PBE0-1/3 predicts that HgCdSeTe (P-4m2) (Pmm2 order with 33% unlike pairs) has a calculated band-gap energy of 1.53 eV.
LDA predicts that Cr2MoGe (Ama2) has a calculated band-gap energy of 0.00 eV.
HSE12 predicts that ordered Hf0.5Ti0.5SnS4 (P3m1) has a calculated band-gap energy of 1.65 eV.
HSE06 gives Mg3HgZn4Se8 (P3m1) (-2% biaxial strain in the (0001) plane) a calculated band-gap energy of 1.50 eV.
r2SCAN gives GaPt2Mg4Ge (P-6m2) a calculated band-gap energy of 0.00 eV.
HSE12 gives ZnAg2GeSe2Te2 (C2) a calculated band-gap energy of 0.86 eV.
N12-SX gives an ultrathin sheet of ordered Hf0.25Zr0.25Ti0.5Se2 (+1% uniaxial strain in its plane, at right angles to a shortest lattice vector) a calculated band-gap energy of 0.63 eV.
PBEsol gives NiCuAl4 (P3m1) (-3% biaxial strain in the (10-10) plane, other dimensions held) a calculated band-gap energy of 0.00 eV.
HSE06 gives NiPdGe2 (P2_1/m) (at 12 GPa) a calculated band-gap energy of 0.00 eV.
optB88-vdW gives VAlSe4 (P2/m) a calculated band-gap energy of 0.00 eV.
r2SCAN predicts that CuTiB (P-3m1) (-1.5% biaxial strain in the (0001) plane) has a calculated band-gap energy of 0.00 eV.
HSE06 predicts that Sn2RuRhBa (P4/nmm) has a calculated band-gap energy of 0.00 eV.
r2SCAN+D4 gives wurtzite-stannite CdCu2SiSe4 a calculated band-gap energy of 0.80 eV.
OFR2 gives Nb2PtLi3 (Pmm2) a calculated band-gap energy of 0.00 eV.
HSE06 predicts that HfWSeTe3 (Pm) has a calculated band-gap energy of 0.00 eV.
PBEsol predicts that Zn2Co2AgAu2 (C2/m) (remark: doubtful: it relaxed to a cell whose proportions differ from the given one's by over 8%) has a calculated band-gap energy of 0.00 eV.